Simulation summary

Crystal  Functional  Remark  Result
gas-phase reaction BCl3(PH3) → BCl3 + PH3  r²SCAN-D4//PBE0-D3(BJ)  this method missed its lab check  bond dissociation energy at 298 K (as an enthalpy) 26.5 kJ mol⁻¹
gas-phase reaction TaCl4(OSiH3) → TaCl4 + OSiH3  ωB97M-V//PBE0-D3(BJ)  not checked against measurements  bond dissociation energy at 298 K (as an enthalpy) 438.3 kJ mol⁻¹; Gibbs free energy change of the reaction at 298 K and 1 bar 388 kJ mol⁻¹; Gibbs free energy change of the reaction at 500 K and 1 bar 351 kJ mol⁻¹; Gibbs free energy change of the reaction at 700 K and 1 bar 315 kJ mol⁻¹
gas-phase reaction Ti(nBu)(NMe2)3 → Ti(NMe2)3 + nBu  r²SCAN-D4//PBE0-D3(BJ)  -  bond dissociation energy at 298 K (as an enthalpy) 247.9 kJ mol⁻¹
gas-phase reaction Ge(SiCl3)Cl3 → GeCl3 + SiCl3  ωB97M-V//PBE0-D3(BJ)  -  bond dissociation energy at 298 K (as an enthalpy) 282.5 kJ mol⁻¹; Gibbs free energy change of the reaction at 298 K and 1 bar 226 kJ mol⁻¹; Gibbs free energy change of the reaction at 500 K and 1 bar 185 kJ mol⁻¹; Gibbs free energy change of the reaction at 700 K and 1 bar 144 kJ mol⁻¹